gas-phase ligand exchange PtH2(CH3)Cp + SiH4 → PtH3Cp + SiH3CH3
functional: transition-state theory with Eckart tunneling on ωB97M-V//ωB97X-D3(BJ)
remark: not checked against measurements; part of the path wasn't followed, so the barrier may be higher; a far lower saddle may exist
log10 of the per-collision reaction probability at 100 °C in the high-pressure limit: -30.0
log10 of the per-collision reaction probability at 200 °C in the high-pressure limit: -24.7
log10 of the per-collision reaction probability at 300 °C in the high-pressure limit: -21.1
log10 of the per-collision reaction probability at 400 °C in the high-pressure limit: -18.6

a-InGaZnO (In:Ga:Zn = 5:1:3), O atom (neighbours Zn at 1.91 Å (which has 4 O), Zn at 1.93 Å (4 O), In at 2.12 Å (4 O); 2.85 Å from the defect) at an O vacancy holding two H (charge 0; as two H on metals; the missing O was bonded to 2 In, 1 Ga and 1 Zn; nearest metals Zn at 2.1 Å, Ga at 2.1 Å, In at 2.2 Å, In at 2.3 Å and In at 3.4 Å)
functional: r2SCAN ΔSCF
remark: not checked against measurements; a learned potential made the glass
O 1s core-level binding energy shift relative to the O average in the defect-free film: -0.76 eV

α-cristobalite SiO₂(101) with a single-silanol density of 4.9 nm⁻², reaction O-Ta(NMe2)4* + H2S → O-Ta(NMe2)3(SH)* + HNMe2 (co-reactant's ligand exchange; following O-H* + Ta(NMe2)5 → O-Ta(NMe2)4* + HNMe2; the grafted Ta is bonded to one O of the surface), cell area 1.63 nm²
functional: transition-state theory on HSE06-D3(BJ)//r2SCAN+rVV10
remark: r2SCAN+rVV10 missed its lab check on barriers; a lower path may exist
log10 of the reaction rate per free site (s⁻¹) from the gas phase at 1 Torr and 300 °C: 4.5
log10 of the reaction rate per free site (s⁻¹) from the gas phase at 1 Torr and 400 °C: 4.2
log10 of the first-order rate constant in s⁻¹ for barrier crossing from the adsorbed state at 100 °C: 10.0
log10 of the first-order rate constant in s⁻¹ for barrier crossing from the adsorbed state at 200 °C: 10.3
log10 of the first-order rate constant in s⁻¹ for barrier crossing from the adsorbed state at 300 °C: 10.5
log10 of the first-order rate constant in s⁻¹ for barrier crossing from the adsorbed state at 400 °C: 10.6

Ga7AlAs8 (F-43m), Li on Ga's site, an ordered alloy, on the 24g site with 4 As neighbours at a mean 2.46 Å, with the pure elements as reservoirs
functional: rev-vdW-DF2 with HSE06 band edges
remark: not checked against measurements
E_form (E_F at midgap): 0.56 eV
most stable charge state with the Fermi level at midgap: -2 e

interstitial H at the (-111) twin boundary in monoclinic HfO2, charge +1, GB area of 1.32 nm² per solute atom
functional: DD-PBE0
remark: not checked against measurements; no finite-size charge correction; the two grains differ in potential
E_seg at the most stable site, relative to a bulk HfO₂ interstitial site (negative = bound): -0.87 eV

amorphous Hf2Si2O5N2, one H2 molecule, at one cell's lowest site, centred 2.5 Å from the nearest atom of the undisturbed glass, closest contact H to O 2.47 Å
functional: PBE0-D3(BJ) on r2SCAN+rVV10 geometries
remark: not checked against measurements; a learned potential made the glass
E(host + dissolved gas) − E(host) − E(free gas): 0.00 eV

atomic H adsorbed on Ru(0001) precovered with 11.8 H per nm², 1.02 nm² cell
functional: RPBE//rev-vdW-DF2
remark: the same calculation in rev-vdW-DF2 missed its lab check on clean surfaces
E_form (ref. H₂(g)): -0.36 eV
ΔΔE_ads vs. clean surface (positive = weaker binding): 0.11 eV

amorphous In-Ga mixed oxide with a molar In-to-Ga ratio of 1:5, Ga atom (bonded to 4 O; 3.00 Å from the defect) at interstitial H (charge -1; as H on metal; nearest metals Ga at 1.6 Å, Ga at 2.3 Å, Ga at 2.4 Å, Ga at 2.8 Å and Ga at 3.0 Å)
functional: LAK on r2SCAN geometries
remark: such values missed their lab check; a learned potential made the glass; usually not the lowest form at this charge
C_Q(⁷¹Ga): -20.2 MHz